EAM (force field) gives tetragonal CoPtPd2Ni4 in P4mm a lowest optical phonon at the zone centre (negative if imaginary) of 103.5 cm⁻¹.